Calculated properties

r2SCAN+rVV10 predicts that the reaction MoCl5 → MoCl4* + Cl* (dissociative adsorption) on Si(100)-p(2×2) with tilted dimers and no adsorbates (1.18 nm² surface cell) (remark: an electron probably moves on adsorption; the surface has already gained unpaired spins) has a ZPE correction to the adsorption energy of the unreacted adsorbed state of 0.04 eV.

r2SCAN+rVV10 gives the ligand transfer F* + AlCl(CH3)2 → Cl* + AlF(CH3)2, which hands Cl to a top Hf atom (originally bonded to 5 F and 3 O; already with 2 Cl in place of as many F; already 2.8 Å from its original site) on fluorinated m-HfO2(-111) with 18.3 F/nm² (1.31 nm² surface cell) (remark: the starting surface has a lower form; the surface is metastable, as it has a lower form) a ZPE correction to the adsorption energy before reaction of 0.05 eV and a zero-point energy correction to the reaction energy, from separated reactants to separated products of 0.00 eV.

r2SCAN+rVV10 gives the reaction GeCl2(g) → GeCl2* (addition to dangling bonds; the Ge atom bridges the two sites) at the two atoms of one dimer (bare Ge and bare Ge) on otherwise H-saturated Si(001)(2×1) (2.36 nm² surface cell) (remark: one of the step's bonds has already formed) a ZPE correction to the adsorption energy of the unreacted adsorbed state of 0.03 eV.

r2SCAN+rVV10 predicts that the reaction O-SiH2(NEt2)* + NH2 → O-SiH2(NEtCHMe)* + NH3 (hydrogen abstraction by a radical; following O-H* + SiH2(NEt2)2 → O-SiH2(NEt2)* + HNEt2; the grafted Si is bonded to one O of the surface) on α-cristobalite SiO2(101) with 4.9 single silanols per nm² (1.63 nm² cell) (remark: no other adsorption site was searched) has a ZPE correction to the pre-reaction adsorption energy of 0.05 eV.